Computed values

Formula & Space group & Case & Functional & Remark & Result \\
\hline
monoclinic hafnium dioxide & P2$_{1}$/c, no. 14 & $\mathrm{V_{O}}$–$\mathrm{H_{i}}$, O site with Hf coordination number 3 and average bond distance 2.08 Å, supercell moment 1 μB for charge +2, 0 μB for charge +1, metastable atomic arrangement for charge +2 & DFT-HSE06 & one charge is never the lowest (negative U); the pair isn't bound at some charges; the host also self-traps holes; such energies were too low in their lab check & vertical hole photoionization energy of the defect in charge state +2 1.26 eV \\
hexagonal lanthanum(III) oxide & - & $\mathrm{Cr_{La}}$ defect, μ$_{tot}$(q = +3) = 0 μB, μ$_{tot}$(q = +2) = 1 μB & DFT-r2SCAN & the host also self-traps holes; such energies were too low in their lab check & vertical hole photoionization energy of the defect in charge state +3 1.76 eV \\
wurtzite AlN & P63mc & interstitial Al, net spin 0 μB at charge +1 and 1 μB at charge 0 & HISS & such values missed their lab check & E$_{abs}$ for electron photoemission to the conduction band from q = 0 (vertical) 2.05 eV; photon energy of vertical emission on hole capture at charge 0, if radiative 4.57 eV \\
monoclinic gallia & - & $\mathrm{S_{O}}$ defect, 3-coordinate O site, mean O–Ga bond length 1.91 Å, spin-only moments 1 μB (charge +3) and 0 μB (charge +2) & HISS & one charge is never the lowest (negative U); the host also self-traps holes; such values missed their lab check & vertical hole photoionization energy of the defect in charge state +3 2.41 eV \\
zinc-blende GaAs & F-43m & interstitial C, net spin 2 μB at charge 0 and 1 μB at charge -1 & HISS & the spin is unsure; such values missed their lab check & E$_{abs}$ for electron photoemission to the conduction band from q = -1 (vertical) 0.88 eV; photon energy of vertical emission on hole capture at charge -1, if radiative 0.84 eV \\
ordered Hf$_{0.5}$Zr$_{0.5}$O$_{2}$ & Pc, no. 7 & $\mathrm{S_{O}}$ defect, 1Hf+2Zr-coordinated O site (mean 2.11 Å), net spin polarization 0 μB in the 0 charge state and 1 μB in the -1 charge state, 0 state taken in its metastable configuration & HISS & such values missed their lab check & E$_{abs}$ for electron photoemission to the conduction band from q = -1 (vertical) 1.37 eV \\
diamond cubic Si & Fd-3m & Au on Si's site next to Se on Si's site, net spin 1 μB at charge 0 and 0 μB at charge -1 & DFT-HSE06 & such energies were too low in their lab check & E$_{abs}$ for electron photoemission to the conduction band from q = -1 (vertical) 0.32 eV; photon energy of vertical emission on hole capture at charge -1, if radiative 0.82 eV; vertical hole photoionization energy of the defect in charge state 0 1.11 eV \\
m-zirconium oxide & - & $\mathrm{Sc_{Zr}}$ defect, μ$_{tot}$(q = 0) = 1 μB, μ$_{tot}$(q = -1) = 0 μB & DFT-HSE06 & the same atoms are lower as another defect; the host also self-traps holes; such energies were too low in their lab check & vertical hole photoionization energy of the defect in charge state 0 1.92 eV \\
corundum (aluminium oxide) & - & $\mathrm{Ge_{Al}}$ defect, μ$_{tot}$(q = -1) = 0 μB, μ$_{tot}$(q = -2) = 1 μB & DFT-HSE06 & one charge is never the lowest (negative U); such energies were too low in their lab check & E$_{abs}$ for electron photoemission to the conduction band from q = -2 (vertical) 2.12 eV; photon energy of vertical emission on hole capture at charge -2, if radiative 6.00 eV \\
4H-silicon carbide & - & $\mathrm{Be_{Si}}$–$\mathrm{Cl_{C}}$, hk configuration, C(h) and Si(k) sites, total magnetic moment 1 μ_B for q = 0 and 0 μ_B for q = -1 & DFT-HSE06 & depends on the cell's size; such energies were too low in their lab check & E$_{abs}$ for electron photoemission to the conduction band from q = -1 (vertical) 0.83 eV; photon energy of vertical emission on hole capture at charge -1, if radiative 2.31 eV \\
beta-silicon nitride & P6$_{3}$/m, no. 176 & $\mathrm{C_{Si}}$–$\mathrm{Ge_{Si}}$, total spin moment of 0 μB in the -2 charge state and 1 μB in the -3 charge state, with a metastable structure in the -2 charge state & HISS & one charge is never the lowest (negative U); such values missed their lab check & E$_{abs}$ for electron photoemission to the conduction band from q = -3 (vertical) 2.69 eV; photon energy of vertical emission on hole capture at charge -3, if radiative 3.94 eV \\
alpha-quartz SiO2 & P3221 & S on O's site next to Zr on Si's site, net spin 1 μB at charge -1 and 0 μB at charge -2 & DFT-r2SCAN & it has rearranged away from the named sites; such energies were too low in their lab check & E$_{abs}$ for electron photoemission to the conduction band from q = -2 (vertical) 2.41 eV; photon energy of vertical emission on hole capture at charge -2, if radiative 4.19 eV \\
zinc-blende CdTe & F-43m & Re on Cd's site, net spin 0 μB at charge +1 and 1 μB at charge 0, in a metastable form at charge 0 & DFT-HSE06 & a lower electronic state was found; such energies were too low in their lab check & E$_{abs}$ for electron photoemission to the conduction band from q = 0 (vertical) 0.43 eV; photon energy of vertical emission on hole capture at charge 0, if radiative 1.08 eV \\
diamond (carbon) & - & $\mathrm{B_{i}}$ defect, total spin moment of 0 μB in the -1 charge state and 1 μB in the -2 charge state, with a metastable structure in the -1 charge state & DFT-r2SCAN & the same atoms are lower as another defect; one charge would lose its carrier to a band; such energies were too low in their lab check & E$_{abs}$ for electron photoemission to the conduction band from q = -2 (vertical) 0.17 eV; photon energy of vertical emission on hole capture at charge -2, if radiative 4.19 eV \\
cubic indium sesquioxide & - & $\mathrm{Mg_{In}}$–$\mathrm{V_{In}}$, 6-fold O-coordinated In site (mean distance 2.18 Å) and 6-fold O-coordinated In site (mean distance 2.19 Å), total magnetic moment 4 μB for q = +2 and 3 μB for q = +1 & DD-r2SCAN & the same atoms are lower as another defect; the host also self-traps holes; such values missed their lab check & vertical hole photoionization energy of the defect in charge state +2 2.16 eV \\
wurtzite gallium(III) nitride & - & $\mathrm{Sn_{Ga}}$–$\mathrm{H_{i}}$, total spin moment of 0 μB in the +2 charge state and 1 μB in the +1 charge state, with a metastable structure in the +2 charge state & DD-r2SCAN & one charge is never the lowest (negative U); the pair isn't bound at some charges; such values missed their lab check & E$_{abs}$ for electron photoemission to the conduction band from q = +1 (vertical) 2.61 eV; photon energy of vertical emission on hole capture at charge +1, if radiative 1.08 eV \\